Computed values

Formula; Symmetry; Method; Remark; net spin moment [Bohr magnetons per atom]; experiment
Fe2AgNaS4; P21, monoclinic; r2SCAN; -; 1.25; -
beta-Li3Sb; -; r2SCAN; -; 0.00; -
Co2MnAl; Fm-3m; r2SCAN; -; 1.03; saturation moment per atom = 1.01 μB (bulk)
BiGeRuO7; Cmc21, orthorhombic; r2SCAN+rVV10; -; 0.00; -
Sc2Se3; P-31m, trigonal; r2SCAN+rVV10; -; 0.00; -
Ti8Mg6N7; P-31m, trigonal; r2SCAN; -; 0.00; -
Nb4TiSe8; P63/mmc, hexagonal; r2SCAN+rVV10; -; 0.02; -
ZrO7N2; R-3, rhombohedral; r2SCAN+rVV10; -; 0.00; -
GaAuTi2; Pmmn, orthorhombic; r2SCAN; -; 0.00; -
Cr2V3N3; I4/mmm; r2SCAN; the magnetic order is undecided; 0.00; -
Au2NiAs2; P4/mmm, tetragonal; r2SCAN+rVV10; -; 0.00; -
Zn3AlCrN4; P2/m; r2SCAN; -; 0.00; -
Mn2Au3Si; P21/m; r2SCAN; -; 0.00; -
GaBeSiP3; I-42d, tetragonal; r2SCAN+rVV10; -; 0.00; -
Au6Ti; I4/mmm, tetragonal; r2SCAN; -; 0.00; -
Cu4Ru2Si; Cmc21, orthorhombic; r2SCAN; -; 0.00; -
SnTiY2O6; P21/m, monoclinic; r2SCAN+rVV10; -; 0.00; -
Rh2Y3Ge; P21/m, monoclinic; r2SCAN; -; 0.00; -
Co8B; Fm-3m; r2SCAN; -; 1.44; -
InVNbTi; P4/mmm, tetragonal; r2SCAN; -; 0.00; -
WMnMg2N4; P21, monoclinic; r2SCAN; -; 0.00; -
Ag3AlGe2; P63/mmc; r2SCAN; -; 0.00; -
RuFeY2C2; Pmmm, orthorhombic; r2SCAN; -; 0.00; -
GaTa3N6; Pna21; r2SCAN; -; 0.00; -